Computed values

InGa5B2Sb8 in R3m, -1% uniaxial strain along [11-20]; HISS; theoretical band gap 0.00 eV
TaMoRu4Rh2 in P4/mmm; r2SCAN meta-GGA; theoretical band gap 0.00 eV
Sn2AsTe in R-3m, No. 166; HSE06 hybrid DFT; theoretical band gap 0.00 eV
Be2Zn3Se4Te in R3m, No. 160; HSE06 hybrid DFT; theoretical band gap 2.51 eV
TiMoReS6 in Cm, No. 8; BEEF-vdW; theoretical band gap 0.00 eV
AlSiCN in P3m1, at 8 GPa; LAK; theoretical band gap 4.39 eV
CaMg3Se4 in Cm, No. 8; WC; theoretical band gap 2.42 eV
Hf5Ga2C3 in R-3m, No. 166; HSE06 hybrid DFT; theoretical band gap 0.00 eV
hexagonal antiperovskite Ba3NSb in P6_3/mmc, No. 194; optPBE-vdW; theoretical band gap 0.84 eV
BaSrZr2O6 in I-42m, No. 121; evGW0@r²SCAN; theoretical band gap 5.43 eV
HgAlSBr in Cm, No. 8; DD-r²SCANH; theoretical band gap 2.75 eV
HfMoWO8 in P3m1, No. 156; PBE0-1/3; theoretical band gap 6.57 eV
Ca2ZnO2ClBr in I4mm, No. 107; vdW-DF-C09; theoretical band gap 2.06 eV
zinc-blende SiGe in F-43m, at 1.5 GPa; GLLB-SC; theoretical band gap 0.91 eV [measured: Si0.5Ge0.5 (alloy, amorphous): optical gap = 1.45 eV (film, hydrogenated a-Si,Ge:H, about 50 at.% Ge, glow discharge, Tauc plot)]
AlN in Fm-3m, -1% biaxial strain in the (111) plane; r²SCANh; theoretical band gap 6.35 eV [measured: unstrained AlN (wurtzite, P63mc): band gap = 6.0 eV (300 K)]
CsAgCaTe2 in I-4m2, No. 119; DFT (PBEsol); theoretical band gap 1.67 eV
Mg4Pt3AuGa2 in C2, +3% biaxial strain in the (001) plane, other dimensions held; HSE06 hybrid DFT; theoretical band gap 0.00 eV
ScIn3AlN5 in R3m, +2% uniaxial strain along [1-100]; DFT (PBEsol); theoretical band gap 0.44 eV
NbNiCu in I4mm, No. 107; DFT (PBEsol); theoretical band gap 0.00 eV
VTlF3 in Pm-3m; HSE06 hybrid DFT; theoretical band gap 2.48 eV
Mg2Zn2S3Se in Pm, No. 6; HSE06 hybrid DFT; theoretical band gap 3.39 eV
NaGeH3 in R3m; vdW-DF-cx; theoretical band gap 2.29 eV
Hf3ZrB2S2 in P3m1, No. 156; HISS; theoretical band gap 0.00 eV
CsRbAgSb in Ama2, No. 40; HSE06 hybrid DFT; theoretical band gap 1.72 eV